Simulation summary

the gas-phase ion-pair formation e⁻ + InH2(NMe3) → InH2⁻ + NMe3⁺ + e⁻ by B2GP-PLYP-D3(BJ)//ωB97X-D3(BJ) (remark: not checked against measurements) -> thermochemical threshold E$_{th}$(0 K) 7.21 eV